formula & space group & theory & formation enthalpy [eV atom⁻¹] \\
\hline
NiIrCa & Imma & PET-OMat-S (machine-learned potential) & -0.4 \\